AuSnAs (C2) by OFR2 -> volume 25 Å³ per atom
Li2CuAsS4 (I-42m) by WC -> hole mass (harmonic mean over directions) 0.983 m_e
CrAg5 (Cmmm), spins up-up-down by DFT (PBEsol) -> density of states within about 0.4 eV of the Fermi level 0.354 states/eV per atom, spin polarisation near the Fermi level 3.71 %, largest spin moment on one atom 3.735 μB, energy relative to the parallel start -3.087 meV per Cr atom
SrMgCr2O8 (I-4m2) by PET-OMAD-S (machine-learned potential) (remark: without LO-TO splitting) -> highest zone-center phonon frequency 950 cm⁻¹